Calculated properties

| Formula | Symmetry | Method | Result |
|---|---|---|---|
| CaMg2Sb2 | P-3m1, trigonal | HSE06 | theoretical band gap Eg 1.35 eV |
| KBa2InTe3 | R3m | r2SCAN+rVV10 | G-modulus 9 GPa; elastic modulus (E) 24 GPa |
| ZnGa4Se5 | Cmcm, orthorhombic | HSE06+D3 | V/N 24.5 A^3/atom |
| Mn3Co4As4 | P-43m, cubic | a learned potential, quasi-harmonic to first order, on a structure that the potential relaxed and DFT didn't | MLIP-predicted c-axis CTE at room temperature 12.8 ppm/K |